Computed values

Formula; Space group; Method; ΔEf [eV atom⁻¹]
trigonal Mg3Hg2ZnSe6; #156; DFT-PBEsol; -0.77